First-principles data

Compound; Symmetry; System; Functional; Remark; Result
single Co adatom on Co(0001) with 25% of the surface-layer atoms replaced by Bi; -; -; RPBE; "the adatom is metastable, as it's lower once it enters or rearranges the surface; the added element's arrangement is assumed"; "distance to the nearest Co atom (at its lowest site) 2.32 Å; height above the clean surface's outermost atom (at its lowest site) 0.49 Å; Bader charge (at its lowest site) -0.02 e; magnitude of its Hirshfeld spin moment (at its lowest site) 1.94 μB"
hexafluorobutadiene adsorbed on Ru(0001), with a quarter layer of O in hcp hollows (2×2); -; molecular adsorption, coverage 0.99 nm⁻²; r2SCAN+rVV10; "at best metastable, as a reacted form is lower in r2SCAN+rVV10; a bond of the surface opens"; "deformation energy of the surface 1.64 eV; deformation energy of the adsorbate 4.35 eV; interaction energy of the deformed adsorbate and surface -8.31 eV; nonlocal dispersion term of the adsorption energy -0.75 eV"
amorphous In-Ga-Zn oxide (In:Ga:Zn = 1:1:2); -; "O atom (bonded to 1 In, 1 Ga and 2 Zn; to 2 In and 2 Zn without the defect; 3.72 Å from the defect) at an O vacancy (charge +2; the missing O was bonded to 2 In and 2 Zn; nearest metals In at 2.0 Å, Zn at 2.4 Å, In at 2.5 Å, Zn at 3.2 Å and Zn at 3.3 Å)"; r²SCAN; "such values missed their lab check; a learned potential made the glass; includes a lasting rearrangement of the glass"; "quadrupole coupling C_Q of ¹⁷O 2.64 MHz; field-gradient asymmetry η 0.77"
cubic TiC; Fm3̄m, no. 225; (100) slab, slab thickness 17.3 Å, 1×1 surface unit cell, geometry optimized, interplanar distance at the cut 2.16 Å, mixed Ti/C termination on both faces, uppermost C atom; r²SCAN; -; "outward displacement from the bulk site 0.02 Å; lateral displacement from the bulk site 0.00 Å; Bader charge -1.72 e; shortest C-Ti distance 2.166 Å"